When a Pt atom occupying a Cu lattice site (Pt_Cu) in Cu2Sc [I4/mmm] (1/18 substitution) is calculated with PBE, the substitution energy E_sub is -1.61 eV.
When a Br atom occupying a S lattice site (Br_S) (site 2 of 3) in MoNbS3Se [P3m1] (1/12 substitution) is calculated with LDA (remark: doubtful: it includes the strain energy of another functional's geometry), the substitution energy E_sub is 0.35 eV.